We ran DD-RSH-CAM on an Au substitutional on Si in Si2CN4 [Aea2, No. 41] (remark: this charge state isn't settled) and found that its Au–N nearest-neighbour bond length for charge -3 is 2.04 Å and its Au dopant offset from the lattice site at q = -3 is 1.05 Å.
We ran r²SCAN on an Au substitutional on Ga in ordered Ga0.125Al0.875N [Cm, No. 8] (an ordered alloy) and found that its Au–N nearest-neighbour bond length for charge +2 is 2.07 Å, its Au dopant offset from the lattice site at q = +2 is 0.05 Å, its Au–N nearest-neighbour bond length for charge +1 is 2.12 Å, its Au dopant offset from the lattice site at q = +1 is 0.01 Å, its Au–N nearest-neighbour bond length for charge 0 is 2.12 Å and its Au dopant offset from the lattice site at q = 0 is 0.13 Å.